Simulation summary

| formula | symmetry | method | result |
|---|---|---|---|
| orthorhombic MgNiGe | Pnma | r²SCAN | unscreened plasma energy of free electrons 4.61 eV; least unscreened plasma energy over polarisations 3.52 eV; lowest plasmon 16.59 eV; plasmonic quality −ε1/ε2 at 633 nm 0.41; sunlight absorbed by an opaque piece 39 %; daylight through a 10 nm film 35 % |
| TaNbCSe2 | P3m1 | r2SCAN+rVV10 | unscreened plasma energy of free electrons 3.15 eV; least unscreened plasma energy over polarisations 0.76 eV; lowest plasmon 21.82 eV; sunlight absorbed by an opaque piece 52 %; daylight through a 10 nm film 42 %; width of hyperbolic range 0.00 eV |